Compound	Space group	Case	Functional	Remark	Result
chalcopyrite copper aluminum ditelluride	-	Mo_Al, 1 in 8	r2SCAN	-	net spin magnetization integrated over the cell 0.999 Bohr magnetons; maximum local spin moment 0.873 Bohr magnetons
NiAgAl₂	P4/mmm	Fe_Ni, 1 in 8	HSE06	doubtful	net spin magnetization integrated over the cell 2.18 Bohr magnetons
SrPb3Ti4O12	Amm2	Sb substituting for Pb (site 1 of 3), 1 in 6	AM05	doubtful: the moment doesn't fit the electron count, so bands are partly filled on this k-mesh	net spin magnetization integrated over the cell 0.768 Bohr magnetons; maximum local spin moment 0.187 Bohr magnetons
BaH₂SiP₄O₁₄	P-1	Ge_P (site 2 of 2), 1 in 8	optB88-vdW	-	net spin magnetization integrated over the cell 1 Bohr magnetons; maximum local spin moment 0.548 Bohr magnetons
Sn₃PtS₆Se₂	P3m1	P_Se (next to 3 Pt), 1 in 6	LDA	doubtful: the moment doesn't fit the electron count, so bands are partly filled on this k-mesh	net spin magnetization integrated over the cell 0.827 Bohr magnetons; maximum local spin moment 0.255 Bohr magnetons
Si₂CN₄	Pc	Ge_N (3-fold site), 1 in 16	MS-PBEl	-	net spin magnetization integrated over the cell 0.999 Bohr magnetons; maximum local spin moment 0.367 Bohr magnetons
MgZn₂O₃	Cc	N_O (site 1 of 3), 1 in 18	r2SCAN	-	net spin magnetization integrated over the cell 1 Bohr magnetons; maximum local spin moment 0.610 Bohr magnetons
rock-salt zinc oxide	-	substitutional vanadium impurity at the Zn site, 3.7% V	mBJ	-	net spin magnetization integrated over the cell 3 Bohr magnetons; maximum local spin moment 2.699 Bohr magnetons
CaVF₄	I4₁md	O_F (next to 1 Ca and 2 V), 1 in 16	PBEsol	-	net spin magnetization integrated over the cell 11 Bohr magnetons; maximum local spin moment 2.330 Bohr magnetons
JBW-type silica	-	v_Si⁰ (site 2 of 2), 36-atom cell	PBEsol	-	net spin magnetization integrated over the cell 4 Bohr magnetons; maximum local spin moment 0.783 Bohr magnetons
TeSe3O	P1	I substituting for Se (site 4 of 6), 1 in 18	r2SCAN+rVV10	-	net spin magnetization integrated over the cell 1 Bohr magnetons; maximum local spin moment 0.278 Bohr magnetons
In₇FeSe₈	Cm	far pair	r2SCAN+rVV10	-	net spin magnetization integrated over the cell 8 Bohr magnetons; maximum local spin moment 3.535 Bohr magnetons
lead germanate (Pb₅Ge₃O₁₁)	P3	Sb_Pb (site 7 of 9), 1 in 15	WC	-	net spin magnetization integrated over the cell 0.997 Bohr magnetons; maximum local spin moment 0.037 Bohr magnetons
AgZn₂InTe₄	I-42m	Cd_In, 1 in 4	PBEsol	doubtful	net spin magnetization integrated over the cell 0.162 Bohr magnetons; maximum local spin moment 0.014 Bohr magnetons
SrMnAsO6	P312	neutral O interstitial, 27-atom cell	HISS	-	net spin magnetization integrated over the cell 6 Bohr magnetons; maximum local spin moment 2.728 Bohr magnetons
ramsdellite titanium dioxide	-	Lu_Ti, 1 in 8	GAM	-	net spin magnetization integrated over the cell 0.999 Bohr magnetons; maximum local spin moment 0.576 Bohr magnetons
Ga₃Al₅N₇P	P3m1	Sn_Al (site 1 of 5), 1 in 15	r2SCAN	doubtful: the moment doesn't fit the electron count, so bands are partly filled on this k-mesh	net spin magnetization integrated over the cell 0.537 Bohr magnetons; maximum local spin moment 0.089 Bohr magnetons
ordered Hf₂.₅Zr₀.₅N₂O₃	Cm	v_Hf⁰ (site 3 of 5), 32-atom cell	r2SCAN+D3(BJ)-ATM	-	net spin magnetization integrated over the cell 4 Bohr magnetons; maximum local spin moment 1.083 Bohr magnetons
Be₃ZnSe₄	P-43m	Ag_Zn, 1 in 8	HSE12	-	net spin magnetization integrated over the cell 1 Bohr magnetons; maximum local spin moment 0.141 Bohr magnetons
Cr₄VTe₈	P-3m1	Bi_Te (3-fold site), 1 in 16	LDA	doubtful	net spin magnetization integrated over the cell 26.29 Bohr magnetons
tantalum disulfide (TaS₂)	R-3m	Mn_Ta, 1 in 8	PBEsol	doubtful	net spin magnetization integrated over the cell 4.059 Bohr magnetons
In2Ga3AlP6	Pm	Pb substituting for Ga (site 2 of 3), 1 in 6	PBEsol+D3	doubtful	net spin magnetization integrated over the cell 0.036 Bohr magnetons; maximum local spin moment 0.004 Bohr magnetons
scheelite-type YVO4	I41/a	Gd substituting for Y, 1 in 4	PBEsol+SOC	-	net spin magnetization integrated over the cell 6.954 Bohr magnetons; maximum local spin moment 6.742 Bohr magnetons; magnitude of the largest atomic orbital magnetic moment 0.014 Bohr magnetons
Ga₆AlP₃As₄	Cm	v_As⁰ (site 1 of 4), 42-atom cell	DD-PBE0	doubtful	net spin magnetization integrated over the cell 1 Bohr magnetons